Calculations on indium copper bromide (InCuBr3) (space group P21/c) with PET-OMat-S (machine-learned potential) yield a formation energy of -0.59 eV/atom.
Calculations on In2Ga2SbBi3 (space group Pm) with MACE-MPA-0 (machine-learned potential) yield a formation energy of 0.01 eV/atom.
Calculations on Sn4S5Se3 (space group Cm) with SCAN (remark: doubtful: it includes the strain energy of another functional's geometry) yield a formation energy of -0.42 eV/atom.
Calculations on Nb3AsP2 (space group Cm) (ordered, space group Cm, 42% unlike pairs) with PET-MAD-S 1.6 (machine-learned potential) yield a formation energy of -1.00 eV/atom.
Calculations on hafnium zirconium nitride (HfZrN2) (space group P4/mmm) with r2SCAN (remark: doubtful: it includes the strain energy of another functional's geometry) yield a formation energy of -1.98 eV/atom.
With LDA, we obtain for an atomically thin sheet of CuC2N2S2 a formation energy of 0.24 eV/atom.
With LAK, we obtain for VTaNb2N4 (space group P3m1) (P3m1 order with 14% unlike pairs) (remark: doubtful: it includes the strain energy of another functional's geometry) a formation energy of -1.15 eV/atom.
Calculations on indium gallium selenide (In3GaSe4) (space group P3m1) with SevenNet-l3i5+D3(BJ) (machine-learned potential) yield a formation energy of -0.48 eV/atom.
Calculations on CoNi3GeSi3 (space group Pm) with WC (remark: doubtful: it includes the strain energy of another functional's geometry) yield a formation energy of -0.52 eV/atom.
With PBE, we obtain for Zn4SSeTe2 (space group Pm) a formation energy of -0.56 eV/atom.
Calculations on NbTi2C2Si (space group P-6m2) with r2SCAN yield a formation energy of -0.87 eV/atom.
With r2SCAN, we obtain for SnPb2CGe2 (space group I-4m2) a formation energy of 0.66 eV/atom.